First-principles data

According to rev-vdW-DF2, adsorbed CHCHNH₂ on Ni–Si-terminated NiSi(010) (lattice constants ordered b < a < c) has an adsorbate N–H bond length of 1.03 Å.